Computed values

Calculations on the C vacancy near the interface of a SiO2 layer on 4H-SiC(1-100) (0.2 Å deep in the 4H-SiC at interface 1, bonded to 1 O atoms and 3 Si atoms) with HSE06 (remark: one site in one model; the defect moves or rebonds away from this site; its rebonding leaves an atom further out short of a bond; this method missed its lab check) yield a U_eff (q = +1) of 1.76 eV and a U_eff (q = 0) of 2.32 eV. Calculations on interstitial hydrogen close to the interface of o-HfO2(100) with amorphous SiO2 (6.4 Å from interface 1 in a-SiO2, bonded to 1 O for q = +1 and to 1 Si for q = -1) with TASK (remark: one site in one model; the H stays a proton, with its electrons on the stack's own atoms; its depth differs with its charge; the same calculation in HSE06 missed its lab check) yield a U_eff (q = 0) of -0.39 eV.